Computed values

crystal, symmetry, system, theory, remark, result
Al2Pd8Sb, "C2/m, no. 12", "(100) slab, slab thickness = 19.8 Å", HSE03, doubtful: it includes the strain energy of another functional's geometry, surface energy 1.6 J/m2
CeMgNi4, "F-43m, no. 216", "Li substitutional on Mg, 1 out of 8", r2SCAN, doubtful: it includes the strain energy of another functional's geometry, substitution energy 0.3 eV